First-principles data

r2SCAN gives Os (P6$_3$/mmc) (in tension along [10-10], other stresses relaxed) a separation of the neighboring osmium atoms pulled apart most under tensile loading to 0% strain of 2.738 Å, a separation of the neighboring osmium atoms pulled apart most under tensile loading to 1% strain of 2.757 Å, a separation of the neighboring osmium atoms pulled apart most under tensile loading to 2.5% strain of 2.786 Å, a separation of the neighboring osmium atoms pulled apart most under tensile loading to 5% strain of 2.835 Å, a separation of the neighboring osmium atoms pulled apart most under tensile loading to 7.5% strain of 2.885 Å and a separation of the neighboring osmium atoms pulled apart most under tensile loading to 10% strain of 2.937 Å.